Computed values

When Ir7In (space group Fm-3m) (on the lattice of Pt7In) is calculated with N12-SX, the calculated band gap is 0.00 eV.